First-principles data

With WC, we obtain for InPdTi6 (space group No. 200) (remark: doubtful: the average over energy may be far from the value at the Fermi level itself, and can even change the other way) an average DOS within approximately ±0.2 eV of the Fermi level of 1.311 states/eV per atom.
Calculations on HfTa2S5Se (space group P3m1) with rVV10 yield an average DOS within approximately ±0.2 eV of the Fermi level of 0.492 states/eV per atom, a polycrystalline shear modulus in the Voigt-Reuss-Hill approximation of 27.93 GPa, a polycrystalline Young's modulus (Hill) of 69.07 GPa, an elastic tensor component C11 of 140.3 GPa, an elastic tensor component C12 of 32.73 GPa and an elastic tensor component C13 of 12.84 GPa.
With DFT (PBEsol), we obtain for GaNb (space group No. 63) an average DOS within approximately ±0.2 eV of the Fermi level of 0.269 states/eV per atom, a Fermi-surface average of v_F of 4.299 10⁵ m/s, a polycrystalline shear modulus in the Voigt-Reuss-Hill approximation of 81.15 GPa, a polycrystalline Young's modulus (Hill) of 210.2 GPa, a ν_VRH of 0.295 and a longitudinal wave velocity of the polycrystalline aggregate of 5.781 km/s.
With DFT (PBEsol), we obtain for AlBNAs (space group No. 25) an average DOS within approximately ±0.2 eV of the Fermi level of 0.200 states/eV per atom, a Fermi-surface average of v_F of 8.091 10⁵ m/s, a polycrystalline shear modulus in the Voigt-Reuss-Hill approximation of 64.19 GPa, a polycrystalline Young's modulus (Hill) of 167.0 GPa, a ν_VRH of 0.301 and a longitudinal wave velocity of the polycrystalline aggregate of 7.205 km/s.
With r2SCAN+SOC, we obtain for Zn3Ru2La (space group No. 191) an average DOS within approximately ±0.2 eV of the Fermi level of 0.747 states/eV per atom.
Calculations on La2MgNa (space group No. 25) with DFT-LDA yield an average DOS within approximately ±0.2 eV of the Fermi level of 0.915 states/eV per atom and a Fermi-surface average of v_F of 3.838 10⁵ m/s.
With DFT-LDA, we obtain for VZrSi (space group No. 129) an average DOS within approximately ±0.2 eV of the Fermi level of 0.474 states/eV per atom.
Calculations on ZnTaPt2 (space group Pmm2) with DFT-LDA yield an average DOS within approximately ±0.2 eV of the Fermi level of 0.564 states/eV per atom and a Fermi-surface average of v_F of 4.670 10⁵ m/s.
Calculations on CuLaO3 (space group No. 167) (-1% biaxial strain parallel to (10-10)) with DFT (PBEsol) yield an average DOS within approximately ±0.2 eV of the Fermi level of 0.268 states/eV per atom, an E_strain of 1.601 meV/atom and a mean biaxial stress (tension positive) of -2.459 GPa.
With r2SCAN+SOC, we obtain for AlCuV (space group No. 107) (lattice parameters set to TaCuAl values) an average DOS within approximately ±0.2 eV of the Fermi level of 0.616 states/eV per atom and a Fermi-surface average of v_F of 3.108 10⁵ m/s.
With v2-sregTM, we obtain for Zr2Fe2Al (space group Immm) (-1.5% uniaxial strain along [100]) an average DOS within approximately ±0.2 eV of the Fermi level of 0.716 states/eV per atom.
Calculations on Cu5Rh (space group No. 65) with DFT (PBEsol) yield an average DOS within approximately ±0.2 eV of the Fermi level of 0.483 states/eV per atom, a polycrystalline shear modulus in the Voigt-Reuss-Hill approximation of 57.93 GPa, a polycrystalline Young's modulus (Hill) of 157.4 GPa, a ν_VRH of 0.359, a longitudinal wave velocity of the polycrystalline aggregate of 5.154 km/s and a transverse wave speed c_T in a polycrystalline solid of 2.419 km/s.